{"formula": "ordered Sc0.75In0.25N", "sg": "Cmmm", "case": "neutral native N interstitial, cell size N_atoms = 32", "xc": "PBEsol", "net μ_spin per cell [μB]": 1, "highest spin moment of any atom [μB]": 0.224}
{"formula": "Ta2NbWAl12", "sg": "Pmmm", "case": "neutral W-on-Ta antisite, 32-atom cell", "xc": "PBEsol", "electronic density of states near the Fermi level (within about 0.4 eV) [states/eV per atom]": 0.295}
{"formula": "ordered Hf0.5Ti0.5NCl", "sg": "P21/m", "case": "two-dimensional crystal, number of layers: 1", "xc": "rSCAN", "valence band maximum below the vacuum level [eV]": 6.66}
{"formula": "(100) Ga2AlP3 surface", "sg": "Imm2", "case": "thickness t = 7.7 Å", "xc": "LDA", "remark": "doubtful: it includes the strain energy of another functional's geometry", "surface energy [J/m^2]": 1.01}
{"formula": "Au2Ag", "sg": "P-3m1", "xc": "r2SCAN+rVV10", "electronic density of states near the Fermi level (within about 0.2 eV) [states/eV per atom]": 0.259, "average Fermi velocity [10⁵ m/s]": 13.63}
{"formula": "Cu4MnCdSn2S8", "sg": "Amm2", "xc": "RPBE", "magnetic moment per atom [μB per atom]": 0.31}
{"formula": "(11-20) ordered Ta0.5Nb0.5C surface", "sg": "R-3m", "case": "thickness t = 4.7 Å", "xc": "r²SCAN", "surface energy [J/m^2]": 3.50}
{"formula": "Cs2NaYF6", "sg": "Fm-3m", "case": "S replacing F, 8.33% S substitution", "xc": "PBE", "average distance from the dopant site to its 2 nearest neighbors [Å]": 2.755, "relative change in volume per atom [%]": 8.614}